Q: What does LDA on r2SCAN+rVV10 geometries give for a short-circuited W(110)/HfO2(001)/W(110) capacitor with a polar Pca2_1 film (8 cation planes thick, bcc W strained to fit the film, abrupt single-domain model, polarization counted from cubic fluorite, polarized from bottom to top, with one O moved from the film's outermost layer into the electrode at the bottom interface, one per 79 Å², neutral cell) (remark: the same calculation in r2SCAN+rVV10 missed its lab check)?
A: The energy to move that O into the electrode is 3.04 eV.